Simulation summary

Formula & Space group & System & Method & Remark & Result \\
\hline
Al2Ti2GeO9 & C2/m, monoclinic & - & LDA & doubtful: it includes the strain energy of another functional's geometry & heat of formation -2.9 eV per atom \\
(110)-oriented CoPt3 surface & P4/mmm, tetragonal & 7.7 Å film & MS-PBEl & - & workfunction 5.2 eV \\
VPt4SSe9 & P3m1 & - & r2SCAN+D3(BJ)-ATM & - & DOS near EF (about ±0.4 eV) 0.289 states/eV per atom; near-EF spin polarization 55.08 %; maximum spin magnetic moment on a single atom 1.651 Bohr magnetons \\
BaNiGe & Cmce & (001) surface, 11.6 Å film & r2SCAN+rVV10 & - & surface energy γ 1.3 J m-2 \\
SrMg2PtIn & I4mm, tetragonal & neutral Mg-on-Pt antisite defect (Mg_Pt), 25-atom cell & r²SCAN & - & DOS near EF (about ±0.4 eV) 0.521 states/eV per atom \\
TaMoS2Se2 & Pmc21 & neutral Se-on-S antisite (next to 1 Mo and 2 Ta), 24-atom cell, from the pure elements & rVV10 & - & formation enthalpy 0.7 eV \\
Mn2MoWPt2Ni2 & Fmmm, orthorhombic & - & PET-OMat-S (machine-learned potential) & - & heat of formation -0.2 eV per atom \\
(11-20)-oriented ZnReF6 surface & R-3, rhombohedral & 10.3 Å film & PBEsol & - & maximum spin magnetic moment on a single atom 1.668 Bohr magnetons \\
Al2B3As3Sb2 & C2, monoclinic & - & r²SCAN & - & unit cell dimension a 5.276 Å; lattice constant b 27.55 Å; c-axis lattice parameter 3.707 Å \\
Mg3Y2Si3N8 & Pm & neutral Si vacancy (site 2 of 2), 32-atom cell & r2SCAN+D3(BJ) & - & net spin magnetization integrated over the cell 4 Bohr magnetons; maximum spin magnetic moment on a single atom 0.664 Bohr magnetons \\
Ag2Al2Se3Te & C2, monoclinic & Sb incorporated on the Te sublattice (Sb_Te), 1 in 4 & HSE06 & - & theoretical widest band gap in the vicinity of the Fermi level 0.923 eV; theoretical gap between the highest occupied and lowest unoccupied levels 0.902 eV; net spin magnetization integrated over the cell 1 Bohr magnetons; maximum spin magnetic moment on a single atom 0.420 Bohr magnetons \\
V2Co3Ni & C2, monoclinic & - & PBEsol & - & average volume per atom 11 Å³ per atom \\